cerium-doped HfO₂, antipolar orthorhombic phase (Pbca), dopant concentration 12.5% of cation sites, coherent with the (111) plane of the polar phase at 0% biaxial strain, in its own most stable orientation, one SQS supercell (Hf₂₈Ce₄O₆₄)
functional: r²SCAN+rVV10
remark: not checked against measurements
energy relative to the polar orthorhombic Pca2_1 film: -8.2 meV per formula unit

bilayer of GaSe-type Ga2SSe (Se-Ga-Ga-S from the bottom) on GaS in AbbA BccB stacking, site order bottom to top, uppercase = anion, coherently strained layers
functional: r²SCAN+rVV10
remark: not checked against measurements
VBM energy at 0.17 of the way from Γ to K, with the vacuum level above the slab set to zero: -6.230 eV
wavefunction weight on layer 1 from the bottom at the valence band edge E_v: 37 %
wavefunction weight on layer 2 from the bottom at the valence band edge E_v: 63 %
conduction band edge at M with respect to the vacuum level above the slab: -4.009 eV
projected weight of the lowest-energy conduction band state on layer 1 from the bottom: 92 %
projected weight of the lowest-energy conduction band state on layer 2 from the bottom: 8 %

clean (111) surface of bixbyite Y₂O₃, reaction YCl3(PMe3)* + PMe3(g) → YCl3(PMe3)2* at a top Y atom (originally bonded to 5 O), 1.94 nm² supercell
functional: ωB97M-V//r²SCAN+rVV10
remark: not checked against measurements; a state may be metastable
ligand uptake energy (negative = exothermic): -0.70 eV

formation of NH₂* and H* from adsorbed NH₃ on (010)-oriented ScSi with Sc/Si surface termination (Miller indices for c < a < b)
functional: RPBE//rev-vdW-DF2
remark: not checked against measurements
ΔE_r (each adsorbed species calculated separately): -0.67 eV